Calculated properties

crystal & space group & functional & density of electronic states g(E) within roughly 0.4 eV on either side of the Fermi level [states/eV per atom] & mixing energy relative to WMoSe$_4$ and WTiSe$_4$ in the Pmma structure [meV per atom] \\
\hline
W₂TiMoSe₈ & #25 & rev-vdW-DF2 & 0.320 & 1.844 \\